rhombohedral AlHTe in R-3, no. 148 by DFT (r2SCAN) → volume per atom 25.4 Å3/atom
rhombohedral RbCrO2 in R-3m, no. 166 by DFT (r2SCAN) → theoretical density 5.43 g cm⁻³, ΔE vs. competing phases 44 meV/atom, cohesive energy 4.50 eV/atom